Calculated properties

RhO(cod) adsorbed on Rh(211), cod: 1,5-cyclooctadiene by rev-vdW-DF2 → net Bader charge on the adsorbate -0.29 e, work function change on adsorption (one adsorbate per 1.78 nm²) -0.64 eV, highest harmonic wavenumber of the adsorbate 3020 cm-1
BHF on the (111) surface of iridium by rev-vdW-DF2 → net Bader charge on the adsorbate 0.18 e, work function change on adsorption (one adsorbate per 1.03 nm²) 0.09 eV, highest harmonic wavenumber of the adsorbate 2477 cm-1
Ti(CH3)Cl2/C54-TiSi2(131) (Si/Ti-terminated, axis convention a < b < c) by rev-vdW-DF2 → net Bader charge on the adsorbate -0.19 e, work function change on adsorption (one adsorbate per 1.11 nm²) 0.13 eV, highest harmonic wavenumber of the adsorbate 3043 cm-1
TiCl4 adsorbed on fluorinated rutile TiO2(110), with 5.2 terminal F and 5.2 bridging F per nm², coverage 0.87 per nm², intact by r2SCAN+rVV10 (remark: the surface is metastable, as it has a lower form) → net Bader charge on the adsorbate 0.04 e, vacuum level shift on adsorption 0.07 eV